- tetragonal PtZnAu2 (I4/mmm, #139): WC (remark: doubtful: it includes the strain energy of another functional's geometry) formation energy referenced to the P4/mmm phases of PtAu3 and PtZn3 -153.6 meV/atom